DFT results

According to r2SCAN+U, the (010) surface of Ba4CoNbO8 (Cmmm) (ending in O over Ba2O) has a surface energy σ of 0.47 J/m2.